{"compound": "lithium nickel aluminum oxide (Li2Ni3AlO6)", "space_group": "C2, monoclinic", "method": "r2SCAN+U", "modulus of elasticity in shear [GPa]": 102, "modulus of elasticity in tension [GPa]": 253}